At the r2SCAN+rVV10 level, the short-circuited IrO2(100)/Pca2_1-Hf0.5Zr0.5O2(001)/IrO2(100) heterostructure with each electrode terminated by its O plane (8 cation planes thick, ordered alloy, rutile IrO2 strained to fit the film, abrupt single-domain model, polarization counted from cubic fluorite, with 1/2 N added for each outermost cation at its top interface, polarized away from the top interface, planes counted from the interface that the polarization points away from) (remark: not checked against measurements; an electrode reconstructed) shows a mean cation Bader charge in cation plane 1 of 2.62 e, a mean cation Bader charge in cation plane 2 of 2.67 e, a mean cation Bader charge in cation plane 3 of 2.67 e, a mean cation Bader charge in cation plane 4 of 2.67 e, a mean cation Bader charge in cation plane 5 of 2.67 e and a mean cation Bader charge in cation plane 6 of 2.67 e.

According to r2SCAN+rVV10, a ferroelectric Pca2_1 ZrO2(001) film sandwiched between W(110) electrodes under short-circuit conditions (8 cation planes thick, bcc W strained to fit the film, abrupt single-domain model, polarization counted from cubic fluorite, with 1/2 O added for each outermost cation at its top interface, polarized toward the top interface, planes counted from the interface that the polarization points away from) (remark: not checked against measurements) has a mean cation Bader charge in cation plane 1 of 2.45 e, a mean cation Bader charge in cation plane 2 of 2.68 e, a mean cation Bader charge in cation plane 3 of 2.68 e, a mean cation Bader charge in cation plane 4 of 2.68 e, a mean cation Bader charge in cation plane 5 of 2.68 e and a mean cation Bader charge in cation plane 6 of 2.68 e.

At the r2SCAN+rVV10 level, a ferroelectric Pca2_1 HfO2(001) film sandwiched between Mo(110) electrodes under short-circuit conditions (8 cation planes thick, bcc Mo strained to fit the film, abrupt single-domain model, polarization counted from cubic fluorite, with 1/2 N added for each outermost cation at its top interface, polarized away from the top interface, planes counted from the interface that the polarization points away from) (remark: not checked against measurements) shows a mean cation Bader charge in cation plane 1 of 2.57 e, a mean cation Bader charge in cation plane 2 of 2.65 e, a mean cation Bader charge in cation plane 3 of 2.65 e, a mean cation Bader charge in cation plane 4 of 2.65 e, a mean cation Bader charge in cation plane 5 of 2.66 e and a mean cation Bader charge in cation plane 6 of 2.66 e.

At the r2SCAN+rVV10 level, a metal–ferroelectric–metal stack (P4mm KNbO3 (001) film, VN (001) electrodes, short-circuited) (16 cation planes thick, ending in NbO2 below and KO above, rock-salt VN strained to fit the film, started as one domain, polarized away from the top interface, planes counted from the interface that the polarization points away from) (remark: not checked against measurements) shows a mean cation Bader charge in cation plane 1 of 0.81 e, a mean cation Bader charge in cation plane 2 of 2.72 e, a mean cation Bader charge in cation plane 3 of 0.83 e, a mean cation Bader charge in cation plane 4 of 2.80 e, a mean cation Bader charge in cation plane 5 of 0.83 e and a mean cation Bader charge in cation plane 6 of 2.83 e.

According to r2SCAN+rVV10, a ferroelectric Pca2_1 Hf0.5Zr0.5O2(001) film sandwiched between W(110) electrodes under short-circuit conditions (8 cation planes thick, ordered alloy, bcc W strained to fit the film, abrupt single-domain model, polarization counted from cubic fluorite, with Ta in place of the metal of the electrode's first plane at its top interface, polarized away from the top interface, planes counted from the interface that the polarization points away from) (remark: not checked against measurements) has a mean cation Bader charge in cation plane 1 of 2.38 e, a mean cation Bader charge in cation plane 2 of 2.67 e, a mean cation Bader charge in cation plane 3 of 2.67 e, a mean cation Bader charge in cation plane 4 of 2.67 e, a mean cation Bader charge in cation plane 5 of 2.67 e and a mean cation Bader charge in cation plane 6 of 2.67 e.

At the r2SCAN+rVV10 level, the short-circuited ZrN(111)/Pca2_1-Hf0.5Zr0.5O2(001)/ZrN(111) heterostructure with each electrode terminated by its N plane (8 cation layers, ordered alloy, rock-salt ZrN pseudomorphic to the film, abrupt, single domain, P = 0 for cubic fluorite, layers numbered from the interface the polarization points away from) (remark: not checked against measurements; the electrode is strained by up to 6.7%; an electrode reconstructed) shows a mean cation Bader charge in cation plane 1 of 2.62 e, a mean cation Bader charge in cation plane 2 of 2.67 e, a mean cation Bader charge in cation plane 3 of 2.66 e, a mean cation Bader charge in cation plane 4 of 2.67 e, a mean cation Bader charge in cation plane 5 of 2.67 e and a mean cation Bader charge in cation plane 6 of 2.66 e.

At the r2SCAN+rVV10 level, a shorted capacitor of polar (Pca21) Hf0.5Zr0.5O2 (001) on Ti-ended TiN(111) and under Ta(110) (8 cation planes thick, ordered alloy, rock-salt TiN and bcc Ta strained to fit the film, abrupt single-domain model, polarization counted from cubic fluorite, polarized away from the top interface, planes counted from the interface that the polarization points away from) (remark: not checked against measurements; the film became distorted at an interface) shows a mean cation Bader charge in cation plane 1 of 2.34 e, a mean cation Bader charge in cation plane 2 of 2.67 e, a mean cation Bader charge in cation plane 3 of 2.67 e, a mean cation Bader charge in cation plane 4 of 2.67 e, a mean cation Bader charge in cation plane 5 of 2.67 e and a mean cation Bader charge in cation plane 6 of 2.64 e.

According to r2SCAN+rVV10, ferroelectric orthorhombic (Pca2_1) Hf0.5Zr0.5O2(111) sandwiched between short-circuited Ir(111) electrodes (6 cation planes thick, ordered alloy, fcc Ir strained to fit the film, abrupt single-domain model, polarization counted from cubic fluorite, with 1/2 O added for each outermost cation at its top interface, polarized toward the top interface, planes counted from the interface that the polarization points away from) (remark: not checked against measurements) has a mean cation Bader charge in cation plane 1 of 2.61 e, a mean cation Bader charge in cation plane 2 of 2.67 e, a mean cation Bader charge in cation plane 3 of 2.67 e, a mean cation Bader charge in cation plane 4 of 2.67 e, a mean cation Bader charge in cation plane 5 of 2.67 e and a mean cation Bader charge in cation plane 6 of 2.63 e.

At the r2SCAN+rVV10 level, a short-circuited TiN(111)/Al0.67Sc0.33N(0001)/TiN(111) capacitor with a wurtzite film and Ti-terminated electrodes (8 cation planes thick, ordered alloy with zigzag chains of the rarer cation, rock-salt TiN strained to fit the film, abrupt single-domain model, with Mo in place of the metal of the electrode's first plane at its top interface, polarized toward the top interface, planes counted from the interface that the polarization points away from) (remark: not checked against measurements; the electrode is strained by up to 5.6%) shows a mean cation Bader charge in cation plane 1 of 2.14 e, a mean cation Bader charge in cation plane 2 of 2.23 e, a mean cation Bader charge in cation plane 3 of 2.23 e, a mean cation Bader charge in cation plane 4 of 2.22 e, a mean cation Bader charge in cation plane 5 of 2.22 e and a mean cation Bader charge in cation plane 6 of 2.23 e.

At the r2SCAN+rVV10 level, a wurtzite-phase AlN(0001) film with top and bottom WSi2(110) electrodes shorted together (8 cation planes thick, tetragonal WSi2 strained to fit the film, abrupt single-domain model, polarized from bottom to top, with one N vacancy in the outermost layer at the bottom interface, one per 75 Å², neutral cell, planes counted from the interface that the polarization points away from) (remark: not checked against measurements; an electrode reconstructed) shows a mean cation Bader charge in cation plane 1 of 2.36 e, a mean cation Bader charge in cation plane 2 of 2.40 e, a mean cation Bader charge in cation plane 3 of 2.40 e, a mean cation Bader charge in cation plane 4 of 2.40 e, a mean cation Bader charge in cation plane 5 of 2.40 e and a mean cation Bader charge in cation plane 6 of 2.40 e.

At the r2SCAN+rVV10 level, a wurtzite Al0.67Sc0.33N(0001) thin-film capacitor with its top and bottom Pt(111) electrodes shorted together (8 cation planes thick, ordered alloy with zigzag chains of the rarer cation, fcc Pt strained to fit the film, single domain, with 1/3 O added for each outermost cation at its top interface, polarized away from the top interface, planes counted from the interface that the polarization points away from) (remark: not checked against measurements; an interface reacted) shows a mean cation Bader charge in cation plane 1 of 2.24 e, a mean cation Bader charge in cation plane 2 of 2.23 e, a mean cation Bader charge in cation plane 3 of 2.22 e, a mean cation Bader charge in cation plane 4 of 2.23 e, a mean cation Bader charge in cation plane 5 of 2.23 e and a mean cation Bader charge in cation plane 6 of 2.23 e.

According to r2SCAN+rVV10, ferroelectric orthorhombic (Pca2_1) Hf0.5Zr0.5O2(111) sandwiched between short-circuited Pt(111) electrodes (6 cation planes thick, ordered alloy, fcc Pt strained to fit the film, abrupt single-domain model, polarization counted from cubic fluorite, with 1 O removed for each outermost cation at its top interface, polarized away from the top interface, planes counted from the interface that the polarization points away from) (remark: not checked against measurements) has a mean cation Bader charge in cation plane 1 of 2.32 e, a mean cation Bader charge in cation plane 2 of 2.67 e, a mean cation Bader charge in cation plane 3 of 2.67 e, a mean cation Bader charge in cation plane 4 of 2.67 e, a mean cation Bader charge in cation plane 5 of 2.67 e and a mean cation Bader charge in cation plane 6 of 2.57 e.

According to r2SCAN+rVV10, a ferroelectric Pca2_1 Hf0.5Zr0.5O2(001) film sandwiched between Mo(110) electrodes under short-circuit conditions (8 cation planes thick, ordered alloy, bcc Mo strained to fit the film, abrupt single-domain model, polarization counted from cubic fluorite, with Nb in place of the metal of the electrode's first plane at its top interface, polarized toward the top interface, planes counted from the interface that the polarization points away from) (remark: not checked against measurements) has a mean cation Bader charge in cation plane 1 of 2.44 e, a mean cation Bader charge in cation plane 2 of 2.67 e, a mean cation Bader charge in cation plane 3 of 2.67 e, a mean cation Bader charge in cation plane 4 of 2.67 e, a mean cation Bader charge in cation plane 5 of 2.67 e and a mean cation Bader charge in cation plane 6 of 2.67 e.

According to r2SCAN+rVV10, ferroelectric orthorhombic (Pca2_1) Hf0.5Zr0.5O2(001) sandwiched between short-circuited Nb(001) electrodes (8 cation planes thick, ordered alloy, bcc Nb strained to fit the film, abrupt single-domain model, polarization counted from cubic fluorite, planes counted from the interface that the polarization points away from) (remark: not checked against measurements) has a mean cation Bader charge in cation plane 1 of 2.44 e, a mean cation Bader charge in cation plane 2 of 2.67 e, a mean cation Bader charge in cation plane 3 of 2.67 e, a mean cation Bader charge in cation plane 4 of 2.67 e, a mean cation Bader charge in cation plane 5 of 2.67 e and a mean cation Bader charge in cation plane 6 of 2.67 e.

At the r2SCAN+rVV10 level, a shorted capacitor of tetragonal (P4mm) PbZr0.5Ti0.5O3 (001) between Rh(001) electrodes (16 cation planes thick, ending in (Zr,Ti)O2 below and PbO above, ordered alloy, fcc Rh strained to fit the film, single domain, polarized toward the top interface, planes counted from the interface that the polarization points away from) (remark: not checked against measurements; the electrode is strained by up to 6.0%) shows a mean cation Bader charge in cation plane 1 of 2.37 e, a mean cation Bader charge in cation plane 2 of 1.41 e, a mean cation Bader charge in cation plane 3 of 2.45 e, a mean cation Bader charge in cation plane 4 of 1.40 e, a mean cation Bader charge in cation plane 5 of 2.46 e and a mean cation Bader charge in cation plane 6 of 1.40 e.

According to r2SCAN+rVV10, a tetragonal PbZr0.5Ti0.5O3(001) thin film (space group P4mm) with platinum (001) top and bottom electrodes shorted together (16 cation planes thick, ending in (Zr,Ti)O2 below and PbO above, ordered alloy, fcc Pt strained to fit the film, abrupt single-domain model, polarized toward the top interface, planes counted from the interface that the polarization points away from) (remark: not checked against measurements) has a mean cation Bader charge in cation plane 1 of 2.39 e, a mean cation Bader charge in cation plane 2 of 1.41 e, a mean cation Bader charge in cation plane 3 of 2.46 e, a mean cation Bader charge in cation plane 4 of 1.40 e, a mean cation Bader charge in cation plane 5 of 2.46 e and a mean cation Bader charge in cation plane 6 of 1.40 e.

At the r2SCAN+rVV10 level, a tetragonal PbTiO3(001) thin film (space group P4mm) with iridium (001) top and bottom electrodes shorted together (16 cation planes thick, ending in TiO2 below and PbO above, fcc Ir strained to fit the film, abrupt single-domain model, polarized away from the top interface, planes counted from the interface that the polarization points away from) (remark: not checked against measurements) shows a mean cation Bader charge in cation plane 1 of 1.38 e, a mean cation Bader charge in cation plane 2 of 2.29 e, a mean cation Bader charge in cation plane 3 of 1.43 e, a mean cation Bader charge in cation plane 4 of 2.30 e, a mean cation Bader charge in cation plane 5 of 1.43 e and a mean cation Bader charge in cation plane 6 of 2.31 e.

At the r2SCAN+rVV10 level, a tetragonal PbZr0.5Ti0.5O3(001) thin film (space group P4mm) with vanadium (001) top and bottom electrodes shorted together (16 cation planes thick, ending in (Zr,Ti)O2 below and PbO above, ordered alloy, bcc V strained to fit the film, single domain, polarized away from the top interface, planes counted from the interface that the polarization points away from) (remark: not checked against measurements; the electrode is strained by up to 5.3%; an interface reacted) shows a mean cation Bader charge in cation plane 1 of 0.34 e, a mean cation Bader charge in cation plane 2 of 2.40 e, a mean cation Bader charge in cation plane 3 of 1.40 e, a mean cation Bader charge in cation plane 4 of 2.46 e, a mean cation Bader charge in cation plane 5 of 1.40 e and a mean cation Bader charge in cation plane 6 of 2.46 e.

At the r2SCAN+rVV10 level, a shorted capacitor of polar (Pca21) Hf0.5Zr0.5O2 (111) between Ru(0001) electrodes (6 cation planes thick, ordered alloy, hcp Ru strained to fit the film, abrupt single-domain model, polarization counted from cubic fluorite, polarized from bottom to top, with one O vacancy just under cation plane 6 from the bottom (by its place in the cubic fluorite), on a site that is fourfold in the bulk, one per 45 Å², neutral cell, planes counted from the interface that the polarization points away from) (remark: not checked against measurements; the vacancy moved to another sort of site, and these values are for that one) shows a mean cation Bader charge in cation plane 1 of 2.57 e, a mean cation Bader charge in cation plane 2 of 2.67 e, a mean cation Bader charge in cation plane 3 of 2.67 e, a mean cation Bader charge in cation plane 4 of 2.67 e, a mean cation Bader charge in cation plane 5 of 2.67 e and a mean cation Bader charge in cation plane 6 of 2.41 e.

At the r2SCAN+rVV10 level, a tetragonal PbTiO3(001) thin film (space group P4mm) with copper (001) top and bottom electrodes shorted together (N = 17 cation planes, TiO2-terminated, fcc Cu with the film's in-plane lattice constant, sharp-interface single-domain model, plane 1 at the interface the polarization vector points away from) (remark: not checked against measurements; the electrode is strained by up to 8.7%) shows a mean cation Bader charge in cation plane 1 of 2.23 e, a mean cation Bader charge in cation plane 2 of 1.44 e, a mean cation Bader charge in cation plane 3 of 2.31 e, a mean cation Bader charge in cation plane 4 of 1.43 e, a mean cation Bader charge in cation plane 5 of 2.31 e and a mean cation Bader charge in cation plane 6 of 1.43 e.

At the r2SCAN+rVV10 level, a short-circuited RuAl(001)/Al0.67Sc0.33N(0001)/RuAl(001) capacitor with a wurtzite film and Ru-terminated electrodes (8 cation planes thick, ordered alloy with zigzag chains of the rarer cation, CsCl-type RuAl strained to fit the film, abrupt single-domain model, polarized from bottom to top, with one N moved from the film's outermost layer into the electrode at the top interface, one per 83 Å², neutral cell, planes counted from the interface that the polarization points away from) (remark: not checked against measurements; the electrode is strained by up to 5.5%) shows a mean cation Bader charge in cation plane 1 of 2.19 e, a mean cation Bader charge in cation plane 2 of 2.23 e, a mean cation Bader charge in cation plane 3 of 2.23 e, a mean cation Bader charge in cation plane 4 of 2.23 e, a mean cation Bader charge in cation plane 5 of 2.23 e and a mean cation Bader charge in cation plane 6 of 2.22 e.

According to r2SCAN+rVV10, the short-circuited TiN(111)/Pca2_1-Hf0.5Zr0.5O2(001)/TiN(111) heterostructure with each electrode terminated by its Ti plane (8 cation planes thick, ordered alloy, rock-salt TiN strained to fit the film, abrupt single-domain model, polarization counted from cubic fluorite, with W in place of all the outermost cations and 1 O added for each outermost cation at its top interface, polarized away from the top interface, planes counted from the interface that the polarization points away from) (remark: not checked against measurements; the film became distorted at an interface) has a mean cation Bader charge in cation plane 1 of 2.25 e, a mean cation Bader charge in cation plane 2 of 2.67 e, a mean cation Bader charge in cation plane 3 of 2.68 e, a mean cation Bader charge in cation plane 4 of 2.67 e, a mean cation Bader charge in cation plane 5 of 2.67 e and a mean cation Bader charge in cation plane 6 of 2.65 e.